compound & symmetry & case & functional & remark & result \\
\hline
aqueous-phase [Co(NH$_{2}$OH)$_{3}$(H$_{2}$O)$_{3}$]2+ & - & octahedral, quartet, ligand bound by 1 O on N and 2 amine N, protonated at O on N ×2 and amine N; ligand, in any protonation state: hydroxylamine & B3LYP-D4/C-PCM with no outer waters & - & bond length from Co to the ligand's O on N 2.042 Å; shortest Co–N(amine) bond length 2.152 Å; longest Co–amine N bond length 2.169 Å; shortest Co–O(water) distance 2.139 Å; longest Co–O(aqua) distance 2.184 Å \\
H-covered Si(001)-2×1, strained by +1.5% in its plane & - & neutral Te atom on Si's site, 2.44 nm² cell & r2SCAN+rVV10 & - & mean Te–host bond length ⟨d⟩ at a site in the outermost atomic layer 2.72 Å; d$_{mean}$ of the Te–host bonds, Te in the 2nd atomic layer 2.73 Å; ⟨d(Te–host)⟩, layer 3, between dimer rows 2.73 Å; mean nearest-neighbour Te–host distance in the fourth atomic layer, between dimer rows 2.73 Å; mean nearest-neighbour Te–host distance in the fourth atomic layer, below a dimer row 2.62 Å; average bond length between a Te atom in the sixth atomic layer and its host neighbors 2.69 Å \\
non-crystalline In-Ga oxide of metal composition In:Ga = 1:2 & - & O atom (bonded to 3 Ga; 3.08 Å from the defect) at interstitial H (charge -1; as H on metal; nearest metals Ga at 1.7 Å, Ga at 1.9 Å, In at 3.3 Å, Ga at 3.4 Å and Ga at 3.4 Å) & r2SCAN & such values missed their lab check; a learned potential made the glass; usually not the lowest form at this charge & NQCC C_Q for ¹⁷O 5.39 MHz; quadrupolar asymmetry 0.32 \\
gas-phase conversion of Al(C$_{2}$H$_{5}$)F$_{2}$ to AlF$_{3}$ via protonolysis by HF with release of C$_{2}$H$_{6}$ & - & - & ωB97X-D3(BJ) & - & length of the newly formed Al–F bond in the first product 1.64 Å; Mayer bond order of the new Al-F bond in the first product 1.15; Hirshfeld charge of Al in the first product 0.86 e; newly formed H–C bond distance in product 2 1.10 Å; MBO of the newly formed H–C bond in product 2 0.98 \\
wurtzite gallium mononitride & - & pair made of interstitial nitrogen and a scandium substitutional on gallium, net spin 1 μB at charge 0 and 0 μB at charge -1 & HISS & such values missed their lab check & structural relaxation energy of the q = 0 state from the atomic positions of the q = -1 state 1.09 eV; electron–phonon coupling strength (Huang–Rhys factor) in charge state 0, from the geometry of charge state -1 36; effective vibrational energy ħΩ of the charge 0 state along the 0/-1 configuration coordinate 27 meV; structural relaxation energy of the q = -1 state from the atomic positions of the q = 0 state 0.91 eV; electron–phonon coupling strength (Huang–Rhys factor) in charge state -1, from the geometry of charge state 0 18; effective vibrational energy ħΩ of the charge -1 state along the 0/-1 configuration coordinate 46 meV \\
zinc-blende SiGe & - & sulfur substitutional on silicon, an ordered alloy, charge +1, spin 1/2, about Td symmetry, nucleus: Ge with 3 Si at 2.39 Å and 1 S at 2.51 Å, with the most spin, mean of 4 alike & PBEsol on HSE06 geometries & - & spin density integrated over the atom's Voronoi cell 0.102 electrons \\
polar orthorhombic hafnium(IV) oxide & Pca2$_{1}$, #29 & pair made of a silicon substitutional on hafnium and a nitrogen substitutional on oxygen, charge +3, at a 3-fold site of O, C1 symmetry, local vibrational mode: the 2nd highest of 2 & r2SCAN & - & fractional contribution to the kinetic energy of the mode from one oxygen atom located 1.69 Å from the defect silicon 0.40; proportion of the vibrational mode's kinetic energy localised on the silicon of the defect 0.32; fractional contribution to the kinetic energy of the mode from one oxygen atom located 1.72 Å from the defect silicon 0.08 \\
shorted capacitor of tetragonal (P4mm) BaTiO3 (001) on SrO-ended SrRuO3(001) and under TiN(001) & - & 17 cation planes thick, ending in TiO2, cubic perovskite SrRuO3 and rock-salt TiN strained to fit the film, abrupt single-domain model, polarized away from the top interface, planes counted from the interface that the polarization points away from & r2SCAN+rVV10 & not checked against measurements; the top electrode is strained by up to 6.1% & average Bader charge of the cations in cation plane 1 2.18 e; average Bader charge of the cations in cation plane 2 1.57 e; average Bader charge of the cations in cation plane 3 2.29 e; average Bader charge of the cations in cation plane 4 1.56 e; average Bader charge of the cations in cation plane 5 2.29 e; average Bader charge of the cations in cation plane 6 1.56 e \\
a-In–Ga–Zn–O with cation ratio In:Ga:Zn = 5:1:3 & - & O atom (bonded to 1 In and 2 Zn at 1.90 to 2.00 Å), defect-free, quenched sample 6 & HSE06 on r2SCAN geometries & such values missed their lab check; a learned potential made the glass & NQCC C_Q for ¹⁷O 4.35 MHz \\
a-In–Ga–Zn–O with cation ratio In:Ga:Zn = 2:3:1 & - & O atom (bonded to 2 In and 1 Ga; to 3 In and 1 Ga without the defect; 3.18 Å from the defect) at interstitial H (charge -1; as a hydroxyl; nearest metals In at 2.6 Å, In at 2.7 Å, In at 2.7 Å, In at 2.8 Å and In at 2.9 Å) & HSE06 on r2SCAN geometries & such values missed their lab check; a learned potential made the glass; it may ionize in a larger cell; metals trap two of the electrons, and in HSE06 such forms are almost never as stable as charge +1; includes a lasting rearrangement of the glass; the sign means little, as η is near 1 & NQCC C_Q for ¹⁷O 4.96 MHz \\
aqueous cleavage of the Si-O bond of Si(OH)F2-OH by F⁻ with NH4⁺ & - & 3 further explicit waters, etchant at 1 mol/L, its parts already together, associative path & PBE0-D3(BJ)/SMD//B3LYP-D4 & this method missed its lab check; in ωB97M-V/SMD it lies below a neighboring minimum, so is no barrier from that side & free energy at 25 °C of the second activated complex (2 hydrogen transfers) relative to the sum of the individual reactant free energies 24.5 kJ mol⁻¹ \\
H_i in a-In-Ti-O (In:Ti = 5:1) & - & 155-atom sample no. 1 & DD-PBE0 & a learned potential made the glass; the activation energy is too high, to judge by measurements on In-Ga-Zn oxides; the highest saddle's energy is only estimated & long-range E$_{m}$ from the lowest-energy site in the +1 charge state 1.48 eV \\
2H-MoTe$_{2}$ (space group P63/mmc) doped with 1.6×10²¹ cm⁻³ vanadium occupying 12.5% of the molybdenum sites & - & bulk layered crystal, periodic array of neutral dopants, at the undoped r2SCAN+rVV10 lattice, no spin-orbit coupling & LAK on r2SCAN+rVV10 geometries & not checked against measurements; its carriers are neither clearly free nor bound & valence-band velocity renormalisation factor relative to the pristine band, unfolded, at one hole per dopant 0.95; unfolded valence-band spectral weight retained at the filling level for one hole per dopant atom 71 %; V share of the valence band at the Fermi level for one hole per dopant 20 %; pristine-crystal projected weight of the VB on the substituted atom at the level one hole per dopant would reach 10 % \\
diamond cubic elemental silicon & - & pair made of platinum at a substitutional site and gallium at a substitutional site, in its lowest form at each charge & HSE06 & - & CTL (+1/0) referenced to the valence band edge, cell volume changed hydrostatically by -1.5% 0.453 eV; CTL (+1/0) referenced to the valence band edge, cell volume changed hydrostatically by +1.5% 0.449 eV; thermodynamic transition level +1/0 above the valence band edge for -2% biaxial strain on (001), in the most stable defect orientation 0.265 eV; thermodynamic transition level +1/0 above the valence band edge for +2% biaxial strain on (001), in the most stable defect orientation 0.209 eV; ε(+1/0) − E$_{VBM}$ for the lowest-energy orientation under [110] uniaxial stress at -1% strain 0.351 eV; ε(+1/0) − E$_{VBM}$ for the lowest-energy orientation under [110] uniaxial stress at +1% strain 0.349 eV \\
niobium disilicide (NbSi$_{2}$) & P6$_{2}$22, #180 & diffusion of interstitial boron, in the fastest direction, within the (001) plane & PBEsol + harmonic transition-state theory on rescaled r2SCAN geometries and vibrations & not checked against measurements & common logarithm of the diffusion constant in m² s⁻¹ at 100 °C -35.2; common logarithm of the diffusion constant in m² s⁻¹ at 400 °C -22.0; common logarithm of the diffusion constant in m² s⁻¹ at 800 °C -15.9; effective activation energy of diffusivity, −k$_{B}$ d(ln D)/d(1/T), at 400 °C 2.18 eV; log₁₀[D₀/(m² s⁻¹)] at 400 °C -5.7 \\
a shorted capacitor of tetragonal (P4mm) PbZr0.5Ti0.5O3 (001) between Al(001) electrodes & - & 16 cation planes thick, ending in (Zr,Ti)O2 below and PbO above, ordered alloy, fcc Al strained to fit the film, abrupt single-domain model & r2SCAN+rVV10 & not checked against measurements; an electrode reconstructed & up-polarity energy with respect to down polarity -1.04 J/m^2 \\
gas-phase protolysis MnCp2 + HI → MnCpI + CpH & - & - & ωB97X-D3(BJ) & a ground state's spin is unsure & activation entropy at 298 K and 1 bar (from separated reactants, sextet path) -140.1 J/(mol K); zero-point contribution to the activation enthalpy (from separated reactants, sextet path) 1.4 kJ/mol \\
Zr substituting for one Si atom at a depth of 3.3 Å in Ni/Si-terminated NiSi(010) & - & axes b < a < c & RPBE on rescaled rev-vdW-DF2 geometries & the same calculation in rev-vdW-DF2 missed its lab check on pure metals; metastable, as a structure with a displaced host atom lies lower & formation energy of substitutional Zr on the Si site (referenced to the elemental solids) 0.39 eV; energy change on moving the impurity to this site from an equivalent site 5.0 Å below the surface -0.52 eV \\
a-SiO$_{2}$ (4.1 OH/nm²) & - & band of the rock of CH3 bonded to Si (the highest in wavenumber of 3 such; 2 modes per cell) at the reacting site after the step O-H* + SiMe3(NEt2) → O-SiMe2(NEt2)* + CH4, 1.5 nm² cell & rev-vdW-DF2 & not checked against measurements; one small patch, and a learned potential made the glass; the product may have lower forms & IR band intensity per simulation cell (electric field along the surface normal) 26 km/mol \\
grain-boundary diffusion of Al along the Σ11 (332)[1$\bar{1}$0] symmetric tilt boundary of fcc Cu & - & - & RPBE & the same calculation in r2SCAN missed its lab check & E$_{seg}$ relative to the most stable bulk Cu site (negative = bound) -0.07 eV \\
a-In–Ga–Zn–O with cation ratio In:Ga:Zn = 2:1:3 & - & O atom (bonded to 1 In and 3 Zn; to 4 Zn without the defect; 3.04 Å from the defect) at an O vacancy holding two H (charge 0; as two H on metals; the missing O was bonded to 1 Ga and 3 Zn; nearest metals Zn at 1.9 Å, Zn at 2.0 Å, Zn at 2.5 Å, Ga at 3.2 Å and Zn at 3.3 Å) & r2SCAN & such values missed their lab check; a learned potential made the glass & NQCC C_Q for ¹⁷O -2.56 MHz; quadrupolar asymmetry 0.26 \\
gaseous AlCl3(NMe3) & - & name: trichloro(trimethylamine)aluminium & G0W0@ωB97X-D3(BJ)//ωB97X-D3(BJ) & - & electron binding energy of occupied level 1, numbered downward from the highest with degenerate levels taken together 11.0 eV \\
hydroxylated β-Ga$_{2}$O$_{3}$(010) at a terminal OH coverage of 5.8 nm⁻² and a bridging OH coverage of 5.8 nm⁻² & - & W atom (in F5W; bonded to 5 F, and to O of the surface) of the adsorbed product of the step O-H* + WF6 → O-WF5* + HF, coverage 0.73 per nm² & PBEsol ΔSCF on r2SCAN+rVV10 geometries & not checked against measurements; the product may have lower forms; less sure, as electrons probably drifted into a level that the hole pulls down; less sure for a transition metal in a compound & W 4f7/2 binding energy shift relative to W bonded to 6 F in gas-phase WF$_{6}$ -3.35 eV \\
bare monoclinic ZrO2(-111) & - & N atom (in C4H10N; bonded to 2 C, and to Zr of the surface) of reacted Ta(NtBu)(NEt2)3 (split into C12H29N3Ta (on O and Zr) and C4H10N (on Zr)), coverage 0.56 per nm² & r2SCAN on r2SCAN+rVV10 geometries & other products may be lower & Q$_{Bader}$ of N (ground state) -1.27 e; QTAIM charge of N in the presence of the core hole, including the hole's charge -1.20 e; core-hole-induced increase in the adsorbate's Bader electron count (overestimates CT) 0.29 \\